{"compound": "Mg3S2Se", "space_group": "Cm", "method": "HSE06 hybrid DFT", "average distance from Se to its 4 nearest neighbors [Å]": 2.550}
{"compound": "Ba2Cd2Se3SO16", "space_group": "#1", "method": "r2SCAN meta-GGA", "average distance from Se to its 4 nearest neighbors [Å]": 1.657}